When the reaction O-H* + SiMe3(NMe2) → O-SiMe3* + HNMe2 (SiMe3(NMe2) = (dimethylamino)trimethylsilane) on dehydrated amorphous SiO2 with 1.4 free OH groups per nm² and strained, exposed Si atoms (1.45 nm² of surface per supercell) is calculated with ωB97M-V//r²SCAN+rVV10 (remark: r2SCAN+rVV10 missed its lab check on barriers; one patch of a glass that a learned potential made; the slab has a lower form), the activation energy E_a referenced to the adsorbed state is 1.43 eV and the energy of the transition state with respect to the separated reactants is -0.50 eV.
We ran HSE06-D3(BJ)//r²SCAN+rVV10 on the etch step (*Si)2(*SiH)SiF + HCl(g) → (*Si)2SiClF + *SiH2 (HCl breaking the Si-Si dimer bond) on Si(100)-(2×1), with one H on each dimer atom (1.18 nm² cell) (remark: r2SCAN+rVV10 missed its lab check on barriers) and found that its activation energy E_a, referenced to the adsorbed state is 1.47 eV, its E_TS − E_separated reactants is 1.22 eV, its reverse activation energy is 2.28 eV and its E_a,overall (largest rise from any state to a later one) is 1.47 eV.